Simulation summary

At the ωB97M-V/SMD//B3LYP-D4 level, water-mediated B–F bond cleavage in aqueous [BF$_{3}$–F]⁻ (extra explicit H2O: 3, medium: pure water, mechanism: direct with no adduct) (remark: this method missed its lab check) shows a relative Gibbs energy of the pre-reactive complex (25 °C, separated reactants as zero) of 18.3 kJ/mol, a relative free energy of the TS (B-O formation and B-F cleavage, separated reactants = 0, 25 °C) of 132.5 kJ/mol and a ΔG$_{PC}$ relative to isolated reactants (T = 25 °C) of 41.0 kJ/mol. According to ωB97M-V/SMD//B3LYP-D4, the aqueous cleavage of the Ge-S bond of Ge(OH)3-SGeH3 (a cluster model of sulfur-passivated germanium) by HCl (3 further explicit waters, etchant at 1 mol/L, its parts already together, associative path) (remark: this method missed its lab check) has a relative Gibbs energy of the pre-reactive complex (25 °C, separated reactants as zero) of 12.0 kJ/mol, a ΔG$_{TS1}$ referenced to the separate reactants (Ge–Cl bond making and H transfer, T = 25 °C) of 74.5 kJ/mol, a Gibbs free energy change for forming the intermediate adduct from the separated reactants at 25 °C of 70.7 kJ/mol and a ΔG$_{PC}$ relative to isolated reactants (T = 25 °C) of 28.3 kJ/mol.